First-principles data

Formula & Symmetry & System & Functional & Remark & Result & experimental value \\
\hline
Th3P4-type Zr3N4 & - & +1% biaxial strain parallel to (001) & r2SCAN+SOC & - & energy difference ΔE with respect to the unstrained lattice 2.493 meV atom⁻¹; ⟨σ_∥⟩ (tension positive) 3.547 GPa & - \\
CuF3 & No. 12 & -1.6% biaxial strain parallel to (001) & PBEsol+D3(BJ) & - & maximum spin magnetic moment on a single atom 1.009 Bohr magnetons & - \\
Ta2RuAl3 & No. 194 & - & HSE12s+SOC & - & calculated electronic band gap 0.00 eV & - \\
KGdPo2 & No. 194 & - & r²SCAN & - & lowest optical-branch frequency at the BZ center (negative for an imaginary mode) 21.30 cm^-1 & - \\
3C-Ag & - & [111] axis strained by +1.6%, remaining dimensions unchanged & AM05 & - & electronic density of states near the Fermi level (within about 0.2 eV) 0.264 states/eV per atom; mean Fermi velocity ⟨v_F⟩ 14.14 10⁵ m/s; isotropically averaged Drude plasma energy 9.140 eV; intraband plasma energy for polarisation parallel to the basal plane 9.158 eV; intraband plasma frequency ω_p (E ∥ c) 9.104 eV; direction-averaged resistivity scaling figure of merit (ρ_0λ) 8.457 10⁻¹⁶ Ω m² & unstrained Ag (Fm-3m): plasma energy 9.1 eV (300 K, infrared Drude fit), plasma energy 9.02 eV (Drude fit to optical data), plasma energy 9.2 eV (optical constants) \\
CaLaAuZn & F-43m & - & MACE-MPA-0 (machine-learned potential) & - & Hill-averaged shear modulus G_H 21.42 GPa; polycrystalline Young's modulus (Hill) 55.89 GPa; elastic modulus C11 75.78 GPa; elastic modulus C12 33.65 GPa; elastic modulus C44 21.66 GPa; Poisson's ratio (Voigt–Reuss–Hill average) 0.305 & - \\
rock-salt MgSe & No. 225 & +1.5% biaxial strain parallel to (110) & PET-OMAD-S+D3(BJ) (machine-learned potential) & - & V/N 19.8 Å³/atom & - \\
Mg2ZrZn6 & No. 191 & - & vdW-DF & - & electronic density of states near the Fermi level (within about 0.2 eV) 0.459 states/eV per atom & - \\
MgHgS2 & No. 122 & - & r²SCAN & - & electron band mass 0.21 m_e & - \\
Sn3Ge2Si3 & No. 156 & at p = 0.5 GPa & GFN1-xTB (tight binding) & without LO-TO splitting & highest Γ-point phonon frequency 370 cm^-1 & - \\
ZnIn2Se4 & No. 160 & - & r2SCAN+D3(BJ) & - & E_form -0.68 eV per atom & - \\
ReMo2Mn & No. 216 & - & AM05 & not the ground state & net magnetic moment μ 0.50 μB per atom & - \\
BaCaSnBi & No. 47 & - & MS-B86bl & - & electronic density of states near the Fermi level (within about 0.2 eV) 0.498 states/eV per atom; mean Fermi velocity ⟨v_F⟩ 7.783 10⁵ m/s & - \\
Ir2SiGe3 & No. 6 & - & HSE12s & - & calculated electronic band gap 0.00 eV & - \\
SnO2 & I-4 & - & WC & - & calculated electronic band gap 2.63 eV & SnO2 (P42/mnm): band gap 3.54 eV \\
In2Al2N3P & No. 25 & - & HSE06 & - & calculated electronic band gap 0.80 eV & - \\